Compound	Space group	Functional	Result
La3NiAl2O9	P-3m1	r2SCAN+U	local magnetic moment on Ni 1.19 μ_B
La₅PdTe₂	#55	r2SCAN+rVV10	density of states at the Fermi level with spin-orbit coupling 1.20 per eV per atom